Simulation summary

compound; system; method; remark; nuclear quadrupole interaction constant C_Q(¹¹⁵In) [MHz]
a-In-Ga-O (cation ratio In:Ga = 2:1); "In atom (bonded to 5 O and 1 H; to 5 O without the defect; 1.98 Å from the defect) at interstitial H (charge -1; as H on metal; nearest metals In at 1.8 Å, In at 2.0 Å, In at 3.0 Å, In at 3.4 Å and Ga at 3.5 Å)"; LAK on r2SCAN geometries; "such values missed their lab check, which had only other elements; a learned potential made the glass; usually not the lowest form at this charge; includes a lasting rearrangement of the glass"; 187